Relaxed structures from a DFT study of cyclo[CH2CH2CH2CH2CH2] adsorbed on Al-terminated Ni2Al3(10-11)

They can include metastable forms and reference structures, such as a clean host or a free molecule. Learned potentials proposed many of the starting structures, and made any amorphous part.

A slab (Al60C5H10Ni30), relaxed in rev-vdW-DF2 with the first 50 atoms held:
105
Lattice="11.7163 0 0 -5.5533 10.3166 0 0 0 27.5" pbc="T T F"
Al 5.361 1.13 6
Al 1.908 3.193 6
Al -1.546 5.256 6
Al 6.716 7.32 6
Al 3.262 9.383 6
Al 2.685 0.572 6.108
Al 8.154 1.882 6.054
Al -0.769 2.635 6.108
Al 4.7 3.946 6.054
Al 7.493 4.698 6.108
Al 1.246 6.009 6.054
Al 4.039 6.762 6.108
Al -2.208 8.072 6.054
Al 0.585 8.825 6.108
Al 6.055 10.136 6.054
Ni 9.837 0.777 7.418
Ni 6.383 2.841 7.418
Ni 2.929 4.904 7.418
Ni -0.524 6.967 7.418
Ni -3.978 9.031 7.418
Ni 7.162 0.221 7.528
Ni 3.708 2.284 7.528
Ni 0.254 4.348 7.528
Ni -3.2 6.411 7.528
Ni 5.063 8.474 7.528
Al 2.598 0.427 8.839
Al -0.856 2.49 8.839
Al 7.407 4.553 8.839
Al 3.953 6.617 8.839
Al 0.499 8.68 8.839
Al 5.391 1.179 8.892
Al 8.184 1.932 8.946
Al 1.937 3.243 8.892
Al 4.73 3.995 8.946
Al -1.517 5.306 8.892
Al 1.276 6.059 8.946
Al 6.746 7.369 8.892
Al -2.178 8.122 8.946
Al 3.292 9.433 8.892
Al 6.085 10.185 8.946
Ni 7.074 0.074 10.257
Ni 3.62 2.138 10.257
Ni 0.166 4.201 10.257
Ni -3.287 6.264 10.257
Ni 4.975 8.328 10.257
Ni 0.945 1.582 10.366
Ni 9.207 3.645 10.366
Ni 5.753 5.708 10.366
Ni 2.299 7.771 10.366
Ni -1.155 9.835 10.366
Al 8.103 1.798 11.637
Al 4.65 3.859 11.643
Al 1.195 5.926 11.642
Al -2.257 7.986 11.642
Al 6.004 10.049 11.641
Al 2.613 0.451 11.719
Al -0.848 2.503 11.703
Al 7.42 4.576 11.716
Al 3.964 6.639 11.716
Al 0.512 8.701 11.717
Al 5.414 1.218 11.77
Al 1.96 3.283 11.77
Al -1.493 5.343 11.774
Al 6.769 7.408 11.769
Al 3.315 9.471 11.773
Ni 0.835 1.393 13.2
Ni 9.091 3.453 13.206
Ni 5.641 5.524 13.197
Ni 2.185 7.58 13.21
Ni -1.267 9.646 13.202
Ni 9.887 0.858 13.27
Ni 6.431 2.919 13.268
Ni 2.978 4.983 13.269
Ni -0.476 7.047 13.272
Ni -3.932 9.107 13.266
Al 7.974 1.581 14.405
Al -0.715 2.72 14.439
Al 4.545 3.678 14.425
Al 1.069 5.707 14.417
Al -2.375 7.795 14.421
Al 5.887 9.852 14.416
Al 2.713 0.62 14.483
Al 5.331 1.113 14.474
Al 1.915 3.158 14.474
Al 7.524 4.758 14.473
Al -1.574 5.24 14.479
Al 4.078 6.822 14.475
Al 6.703 7.294 14.475
Al 0.627 8.899 14.473
Al 3.255 9.354 14.48
H 8.275 2.129 16.721
H -0.786 1.932 16.923
H 8.45 4.327 17.63
H -0.889 4.164 17.716
H 9.403 0.214 17.757
C 8.32 2.139 17.835
C -1.017 1.989 18.009
H 7.314 1.865 18.184
C 9.426 1.182 18.282
C 8.788 3.527 18.307
C -1.378 3.441 18.388
H -0.127 1.611 18.533
H 8.361 3.749 19.297
H 9.33 0.977 19.363
H -1.031 3.67 19.407

A slab (Al60C5H10Ni30), relaxed in rev-vdW-DF2 with the first 50 atoms held:
105
Lattice="11.7163 0 0 -5.5533 10.3166 0 0 0 27.5" pbc="T T F"
Al 5.361 1.13 6
Al 1.908 3.193 6
Al -1.546 5.256 6
Al 6.716 7.32 6
Al 3.262 9.383 6
Al 2.685 0.572 6.108
Al 8.154 1.882 6.054
Al -0.769 2.635 6.108
Al 4.7 3.946 6.054
Al 7.493 4.698 6.108
Al 1.246 6.009 6.054
Al 4.039 6.762 6.108
Al -2.208 8.072 6.054
Al 0.585 8.825 6.108
Al 6.055 10.136 6.054
Ni 9.837 0.777 7.418
Ni 6.383 2.841 7.418
Ni 2.929 4.904 7.418
Ni -0.524 6.967 7.418
Ni -3.978 9.031 7.418
Ni 7.162 0.221 7.528
Ni 3.708 2.284 7.528
Ni 0.254 4.348 7.528
Ni -3.2 6.411 7.528
Ni 5.063 8.474 7.528
Al 2.598 0.427 8.839
Al -0.856 2.49 8.839
Al 7.407 4.553 8.839
Al 3.953 6.617 8.839
Al 0.499 8.68 8.839
Al 5.391 1.179 8.892
Al 8.184 1.932 8.946
Al 1.937 3.243 8.892
Al 4.73 3.995 8.946
Al -1.517 5.306 8.892
Al 1.276 6.059 8.946
Al 6.746 7.369 8.892
Al -2.178 8.122 8.946
Al 3.292 9.433 8.892
Al 6.085 10.185 8.946
Ni 7.074 0.074 10.257
Ni 3.62 2.138 10.257
Ni 0.166 4.201 10.257
Ni -3.287 6.264 10.257
Ni 4.975 8.328 10.257
Ni 0.945 1.582 10.366
Ni 9.207 3.645 10.366
Ni 5.753 5.708 10.366
Ni 2.299 7.771 10.366
Ni -1.155 9.835 10.366
Al 8.104 1.798 11.642
Al 4.65 3.86 11.642
Al 1.196 5.924 11.639
Al -2.259 7.988 11.638
Al 6.004 10.05 11.642
Al 2.611 0.45 11.717
Al -0.844 2.512 11.716
Al 7.42 4.575 11.717
Al 3.967 6.64 11.718
Al 0.508 8.696 11.706
Al 5.415 1.217 11.773
Al 1.96 3.281 11.771
Al -1.494 5.345 11.77
Al 6.768 7.408 11.771
Al 3.313 9.471 11.773
Ni 0.832 1.396 13.2
Ni 9.093 3.454 13.207
Ni 5.641 5.52 13.203
Ni 2.188 7.581 13.201
Ni -1.271 9.645 13.203
Ni 9.885 0.856 13.271
Ni 6.43 2.92 13.271
Ni 2.976 4.982 13.269
Ni -0.477 7.048 13.266
Ni -3.931 9.109 13.269
Al 7.978 1.587 14.417
Al 4.533 3.669 14.421
Al 1.074 5.721 14.413
Al -2.381 7.78 14.411
Al 0.634 8.903 14.446
Al 5.892 9.859 14.422
Al 2.715 0.629 14.476
Al 5.334 1.111 14.478
Al -0.731 2.698 14.475
Al 1.896 3.166 14.477
Al 7.532 4.765 14.476
Al -1.56 5.23 14.474
Al 4.072 6.816 14.48
Al 6.695 7.298 14.476
Al 3.259 9.351 14.48
H -1.866 8.367 16.721
H 0.571 7.268 16.934
H -0.783 10.269 17.572
H -1.495 6.155 17.677
C -1.8 8.337 17.834
C 0.358 7.317 18.022
H 1.351 9.284 17.994
C -1.129 7.024 18.247
H -2.829 8.451 18.206
C -0.841 9.451 18.309
H 1.032 6.6 18.514
C 0.537 8.762 18.521
H -1.203 9.898 19.247
H -1.317 6.823 19.316
H 0.799 8.757 19.591

A slab (Al60C5H10Ni30), relaxed in rev-vdW-DF2 with the first 50 atoms held:
105
Lattice="11.7163 0 0 -5.5533 10.3166 0 0 0 27.5" pbc="T T F"
Al 5.361 1.13 6
Al 1.908 3.193 6
Al -1.546 5.256 6
Al 6.716 7.32 6
Al 3.262 9.383 6
Al 2.685 0.572 6.108
Al 8.154 1.882 6.054
Al -0.769 2.635 6.108
Al 4.7 3.946 6.054
Al 7.493 4.698 6.108
Al 1.246 6.009 6.054
Al 4.039 6.762 6.108
Al -2.208 8.072 6.054
Al 0.585 8.825 6.108
Al 6.055 10.136 6.054
Ni 9.837 0.777 7.418
Ni 6.383 2.841 7.418
Ni 2.929 4.904 7.418
Ni -0.524 6.967 7.418
Ni -3.978 9.031 7.418
Ni 7.162 0.221 7.528
Ni 3.708 2.284 7.528
Ni 0.254 4.348 7.528
Ni -3.2 6.411 7.528
Ni 5.063 8.474 7.528
Al 2.598 0.427 8.839
Al -0.856 2.49 8.839
Al 7.407 4.553 8.839
Al 3.953 6.617 8.839
Al 0.499 8.68 8.839
Al 5.391 1.179 8.892
Al 8.184 1.932 8.946
Al 1.937 3.243 8.892
Al 4.73 3.995 8.946
Al -1.517 5.306 8.892
Al 1.276 6.059 8.946
Al 6.746 7.369 8.892
Al -2.178 8.122 8.946
Al 3.292 9.433 8.892
Al 6.085 10.185 8.946
Ni 7.074 0.074 10.257
Ni 3.62 2.138 10.257
Ni 0.166 4.201 10.257
Ni -3.287 6.264 10.257
Ni 4.975 8.328 10.257
Ni 0.945 1.582 10.366
Ni 9.207 3.645 10.366
Ni 5.753 5.708 10.366
Ni 2.299 7.771 10.366
Ni -1.155 9.835 10.366
Al 8.104 1.798 11.642
Al 4.65 3.86 11.642
Al 1.196 5.923 11.638
Al -2.259 7.987 11.638
Al 6.004 10.05 11.642
Al 2.612 0.451 11.718
Al -0.844 2.512 11.716
Al 7.421 4.575 11.717
Al 3.968 6.64 11.718
Al 0.507 8.694 11.702
Al 5.415 1.216 11.773
Al 1.96 3.281 11.771
Al -1.493 5.345 11.77
Al 6.768 7.408 11.771
Al 3.313 9.472 11.773
Ni 0.832 1.396 13.201
Ni 9.092 3.453 13.208
Ni 5.642 5.521 13.203
Ni 2.189 7.58 13.2
Ni -1.27 9.646 13.201
Ni 9.885 0.856 13.271
Ni 6.43 2.92 13.271
Ni 2.977 4.982 13.269
Ni -0.476 7.048 13.264
Ni -3.931 9.108 13.27
Al 7.976 1.583 14.416
Al 4.535 3.672 14.422
Al 1.073 5.719 14.41
Al -2.379 7.781 14.411
Al 0.637 8.909 14.437
Al 5.893 9.86 14.422
Al 2.715 0.626 14.48
Al 5.332 1.113 14.479
Al -0.73 2.699 14.475
Al 1.898 3.164 14.478
Al 7.531 4.764 14.476
Al -1.561 5.231 14.473
Al 4.072 6.815 14.481
Al 6.696 7.298 14.477
Al 3.263 9.349 14.479
H -1.638 8.29 16.738
H 0.77 7.114 16.846
H -0.547 10.187 17.633
H -1.286 6.053 17.66
C -1.547 8.239 17.847
H 1.589 9.141 17.805
C 0.598 7.179 17.94
C -0.884 6.911 18.222
H -2.564 8.362 18.248
C -0.56 9.327 18.321
H 1.278 6.456 18.413
C 0.827 8.63 18.412
H -1.035 6.704 19.296
H -0.865 9.714 19.305
H 1.19 8.636 19.451

A slab (Al60C5H10Ni30), relaxed in rev-vdW-DF2 with the first 50 atoms held:
105
Lattice="11.7163 0 0 -5.5533 10.3166 0 0 0 27.5" pbc="T T F"
Al 5.361 1.13 6
Al 1.908 3.193 6
Al -1.546 5.256 6
Al 6.716 7.32 6
Al 3.262 9.383 6
Al 2.685 0.572 6.108
Al 8.154 1.882 6.054
Al -0.769 2.635 6.108
Al 4.7 3.946 6.054
Al 7.493 4.698 6.108
Al 1.246 6.009 6.054
Al 4.039 6.762 6.108
Al -2.208 8.072 6.054
Al 0.585 8.825 6.108
Al 6.055 10.136 6.054
Ni 9.837 0.777 7.418
Ni 6.383 2.841 7.418
Ni 2.929 4.904 7.418
Ni -0.524 6.967 7.418
Ni -3.978 9.031 7.418
Ni 7.162 0.221 7.528
Ni 3.708 2.284 7.528
Ni 0.254 4.348 7.528
Ni -3.2 6.411 7.528
Ni 5.063 8.474 7.528
Al 2.598 0.427 8.839
Al -0.856 2.49 8.839
Al 7.407 4.553 8.839
Al 3.953 6.617 8.839
Al 0.499 8.68 8.839
Al 5.391 1.179 8.892
Al 8.184 1.932 8.946
Al 1.937 3.243 8.892
Al 4.73 3.995 8.946
Al -1.517 5.306 8.892
Al 1.276 6.059 8.946
Al 6.746 7.369 8.892
Al -2.178 8.122 8.946
Al 3.292 9.433 8.892
Al 6.085 10.185 8.946
Ni 7.074 0.074 10.257
Ni 3.62 2.138 10.257
Ni 0.166 4.201 10.257
Ni -3.287 6.264 10.257
Ni 4.975 8.328 10.257
Ni 0.945 1.582 10.366
Ni 9.207 3.645 10.366
Ni 5.753 5.708 10.366
Ni 2.299 7.771 10.366
Ni -1.155 9.835 10.366
Al 8.102 1.798 11.643
Al 4.652 3.861 11.637
Al 1.194 5.925 11.641
Al -2.26 7.988 11.642
Al 6.006 10.051 11.641
Al 2.61 0.449 11.717
Al -0.841 2.511 11.716
Al 7.421 4.578 11.719
Al 3.959 6.628 11.701
Al 0.514 8.705 11.72
Al 5.414 1.217 11.771
Al 1.961 3.283 11.767
Al -1.494 5.345 11.77
Al 6.767 7.407 11.776
Al 3.316 9.472 11.768
Ni 0.829 1.387 13.209
Ni 9.098 3.459 13.198
Ni 5.64 5.515 13.206
Ni 2.184 7.584 13.205
Ni -1.267 9.647 13.201
Ni 9.883 0.858 13.269
Ni 6.429 2.919 13.268
Ni 2.978 4.987 13.27
Ni -0.479 7.045 13.266
Ni -3.931 9.11 13.272
Al 7.992 1.619 14.424
Al 4.522 3.647 14.406
Al 1.074 5.723 14.415
Al 4.093 6.854 14.435
Al -2.369 7.797 14.421
Al 5.869 9.828 14.414
Al 2.728 0.639 14.474
Al 5.358 1.097 14.477
Al -0.734 2.699 14.476
Al 1.887 3.169 14.465
Al 7.528 4.748 14.481
Al -1.565 5.234 14.476
Al 6.72 7.283 14.484
Al 0.611 8.873 14.485
Al 3.223 9.377 14.47
H 4.615 4.211 16.798
H 3.656 6.739 16.962
H 1.645 5.556 17.252
H 2.464 3.327 17.458
C 4.435 4.206 17.898
C 3.52 6.418 18.017
C 2.324 5.444 18.117
H 5.693 6.018 18.065
C 2.936 4.019 18.175
H 5.064 3.406 18.313
C 4.746 5.602 18.444
H 3.381 7.342 18.596
H 1.717 5.65 19.011
H 2.796 3.582 19.176
H 4.815 5.563 19.545

A slab (Al60C5H10Ni30), relaxed in rev-vdW-DF2 with the first 50 atoms held:
105
Lattice="11.7163 0 0 -5.5533 10.3166 0 0 0 27.5" pbc="T T F"
Al 5.361 1.13 6
Al 1.908 3.193 6
Al -1.546 5.256 6
Al 6.716 7.32 6
Al 3.262 9.383 6
Al 2.685 0.572 6.108
Al 8.154 1.882 6.054
Al -0.769 2.635 6.108
Al 4.7 3.946 6.054
Al 7.493 4.698 6.108
Al 1.246 6.009 6.054
Al 4.039 6.762 6.108
Al -2.208 8.072 6.054
Al 0.585 8.825 6.108
Al 6.055 10.136 6.054
Ni 9.837 0.777 7.418
Ni 6.383 2.841 7.418
Ni 2.929 4.904 7.418
Ni -0.524 6.967 7.418
Ni -3.978 9.031 7.418
Ni 7.162 0.221 7.528
Ni 3.708 2.284 7.528
Ni 0.254 4.348 7.528
Ni -3.2 6.411 7.528
Ni 5.063 8.474 7.528
Al 2.598 0.427 8.839
Al -0.856 2.49 8.839
Al 7.407 4.553 8.839
Al 3.953 6.617 8.839
Al 0.499 8.68 8.839
Al 5.391 1.179 8.892
Al 8.184 1.932 8.946
Al 1.937 3.243 8.892
Al 4.73 3.995 8.946
Al -1.517 5.306 8.892
Al 1.276 6.059 8.946
Al 6.746 7.369 8.892
Al -2.178 8.122 8.946
Al 3.292 9.433 8.892
Al 6.085 10.185 8.946
Ni 7.074 0.074 10.257
Ni 3.62 2.138 10.257
Ni 0.166 4.201 10.257
Ni -3.287 6.264 10.257
Ni 4.975 8.328 10.257
Ni 0.945 1.582 10.366
Ni 9.207 3.645 10.366
Ni 5.753 5.708 10.366
Ni 2.299 7.771 10.366
Ni -1.155 9.835 10.366
Al 8.103 1.799 11.642
Al 4.649 3.859 11.642
Al 1.197 5.924 11.637
Al -2.259 7.986 11.641
Al 6.005 10.051 11.642
Al 2.611 0.45 11.717
Al -0.843 2.512 11.716
Al 7.421 4.574 11.716
Al 3.965 6.638 11.714
Al 0.508 8.694 11.705
Al 5.415 1.216 11.773
Al 1.961 3.281 11.77
Al -1.494 5.344 11.772
Al 6.768 7.407 11.771
Al 3.316 9.474 11.764
Ni 0.833 1.393 13.204
Ni 9.093 3.454 13.208
Ni 5.643 5.52 13.198
Ni 2.184 7.579 13.212
Ni -1.269 9.647 13.2
Ni 9.886 0.859 13.27
Ni 6.43 2.918 13.27
Ni 2.978 4.982 13.268
Ni -0.476 7.048 13.269
Ni -3.932 9.108 13.267
Al 7.979 1.589 14.42
Al 4.537 3.673 14.422
Al 1.067 5.707 14.405
Al -2.377 7.79 14.417
Al 0.629 8.907 14.447
Al 5.891 9.856 14.422
Al 2.718 0.624 14.479
Al 5.334 1.113 14.482
Al -0.724 2.708 14.473
Al 1.905 3.16 14.476
Al 7.527 4.759 14.475
Al -1.57 5.236 14.479
Al 4.08 6.82 14.468
Al 6.701 7.295 14.477
Al 3.26 9.356 14.462
H 1.301 6.035 16.856
H 0.301 8.175 16.933
H 2.839 8.997 17.332
H 3.522 6.696 17.4
C 1.359 6.504 17.86
C 0.454 7.751 17.948
C 2.797 6.99 18.18
H -0.547 7.533 18.348
C 2.695 8.519 18.32
H 1.034 5.723 18.563
H 0.917 9.796 18.639
C 1.254 8.758 18.784
H 3.453 8.941 18.997
H 3.151 6.541 19.12
H 1.157 8.521 19.858
